Calculated properties

1. Q³ α-cristobalite SiO₂(101) surface (4.9 SiOH nm⁻²), band of the O-H stretch of OH bonded to Ta (one mode per cell) at the reacting site after the step Ta-O-H* + HfCl4 → Ta-O-HfCl3* + HCl (earlier: TaCl5 binds at O-H and loses Cl as HCl, then H2O replaces the grafted group's Cl with OH, releasing HCl (four times)), in-plane cell area of 1.6 nm²: GGA-PBEsol (remark: not checked against measurements; the product may have lower forms) infrared intensity (per cell, field normal to the surface) 29 km/mol